DFT results

According to DFT-HSE06, La4Ge2SSe (Cmmm) has a bulk modulus B of 67 GPa.

According to DFT-r2SCAN, Cd3SnSi2O8 (C2/m) has a median of the optical transition energies of 7.297 eV.

According to PET-OMat-S (machine-learned potential), Zr2TiCrS8 (P-3m1) (remark: doubtful: it includes the strain energy of another functional's geometry) has a formation energy from the elements of -1.19 eV per atom.

According to DFT-PBEsol, Ba6SiGeO2 (P4/mmm) has a bulk modulus B of 43 GPa.

At the DFT-r2SCAN level, Ag3SO4F (P-43m) (under biaxial strain of -3.6% in the (001) plane, other dimensions fixed) shows a conduction-band effective mass of 0.43 m_e.

At the MS1 level, Zr2PdSi2 (Immm) (remark: doubtful: it includes the strain energy of another functional's geometry) shows a formation energy from the elements of -0.93 eV per atom.

According to HSE03, In2B2PAs3 (Cm) ((010) biaxial strain, ε = -1.5%) has a computed bandgap energy of 0.27 eV.

According to DFT-PBEsol, Na2ThP2 (P-3m1) has a lowest zone-center optical phonon frequency (negative if imaginary) of 124.7 cm^-1, a mean clamped-ion dielectric constant of 9.734 and a mean long-wavelength refractive index of 3.120.

At the PET-MAD-S 1.6 (machine-learned potential) level, Rb2Ge3Te5 (C2/m) shows a lowest zone-center optical phonon frequency (negative if imaginary) of 17.15 cm^-1.

At the DFT-PBEsol level, Y5Zn3 (P6_3/mcm) shows a formation energy from the elements of -0.18 eV per atom.

According to DFT-PBEsol, AgAu2InBi2 (P-4m2) has a volume of 24.7 Å³/atom.

At the HSE12 level, Hf2FeIn (P4/mmm) shows a lowest zone-center optical phonon frequency (negative if imaginary) of 72.55 cm^-1.

At the MACE-MPA-0 (machine-learned potential) level, ZrMnGe (I4/mmm) shows a lowest zone-center optical phonon frequency (negative if imaginary) of 103.8 cm^-1.

According to DFT-PBEsol, Fe5Co6In (Immm) ((001) biaxial strain, ε = -1.6%) has a volume of 11.4 Å³/atom.

According to DFT (LDA), Pt5CuP (P4/mmm) (cell parameters taken from Pt5AgP) has a computed bandgap energy of 0.00 eV.

According to PET-OMat-S (machine-learned potential), SrRu2SiP (I4mm) has a G_VRH of 66.02 GPa, an isotropic Young's modulus in the Voigt–Reuss–Hill (VRH) scheme of 155.0 GPa, a C11 of 230.2 GPa, a C12 of 82.07 GPa, a C13 of 32.69 GPa and a C33 of 78.15 GPa.

According to DFT-r2SCAN, Ba4O2TeSe (Amm2) (cell parameters taken from Sr4O2TeSe) has a strong-absorption onset (α = 10 μm⁻¹) of 3.513 eV, an optical reflectivity at a wavelength of 589 nm of 17.03 %, an optical constant n at 589 nm of 2.399, an extinction coefficient κ (λ = 589 nm) of 0.116, an optical constant n at 193 nm of 2.020 and an extinction coefficient κ (λ = 193 nm) of 1.377.

At the BLYP level, Rb2MnBr4 (Fmmm) (uniaxial strain ε = +1% along [001]) shows a total magnetic moment per atom of 0.00 μ_B/atom.

According to N12, LaPd3Ni2 (P6/mmm) has a bulk modulus B of 137 GPa.

At the DFT-PBEsol level, Hf9Ta2NbO3 (P-3m1) shows a volume of 17.0 Å³/atom.

According to MACE-MPA-0 (machine-learned potential), Mg2VO3 (Immm) has a bulk modulus B of 128 GPa.

According to DFT (LDA), MgGaF5 (C2/c) has a conduction-band effective mass of 0.54 m_e.

According to GW (G0W0 from r2SCAN), BaLi4Sb2 (R-3m) (applied [0001]–[11-20] shear of +2.25%) has a computed bandgap energy of 1.23 eV.

According to MACE-MPA-0 (machine-learned potential), GdPdGe (P-62m) has a lowest zone-center optical phonon frequency (negative if imaginary) of 65.54 cm^-1.

According to DFT-r2SCAN, BaMgCu2P2 (P-3m1) ((10-10) biaxial strain, ε = -1.5%) has a c lattice constant of 7.709 Å, a theoretical density of 5.296 g/cm^3, a mean nearest-neighbour distance of 2.556 Å, a shortest bond length from Cu to its first coordination sphere of 2.355 Å, a maximum first-shell bond length around copper of 2.378 Å and a lattice strain Δd/d_0 of the (10-10) planes of 1.107 %.

At the TASK level, Na2CN2 (C2/m) (+2% biaxial strain in the (001) plane) shows a computed bandgap energy of 5.78 eV.

At the PET-OMAD-S (machine-learned potential) level, Sr2Mg2SiSn (P2_1/m) shows a formation energy from the elements of -0.51 eV per atom.

At the MACE-MPA-0 (machine-learned potential) level, TaNbO5 (P4/nmm) shows a formation energy from the elements of -2.85 eV per atom.

According to DFT-PBEsol, Ac2SeTeF2 (P-3m1) has a bulk modulus B of 75 GPa.

At the DFT-PBEsol level, TaPt2Ni (I-4m2) shows a longitudinal wave velocity of the polycrystalline aggregate of 4.818 km s⁻¹, a shear sound speed (polycrystalline) of 2.456 km s⁻¹ and a Debye characteristic temperature from elastic data of 337.3 K.

According to DFT-PBEsol, NiAs-type AlAs (P63/mmc) (+2% biaxial strain in the (0001) plane) has a computed bandgap energy of 0.00 eV. As measured, unstrained AlAs (F-43m) has a band gap of 2.17 eV (300 K, indirect).

At the DFT-PBEsol level, L10 NiPt (P4/mmm) (+2.4% biaxial strain in the (100) plane) shows a total magnetic moment per atom of 0.50 μ_B/atom. Experimentally, unstrained NiPt (disordered, Fm-3m) has a saturation moment per atom of 0.25 μB (disordered, vibrating sample magnetometer).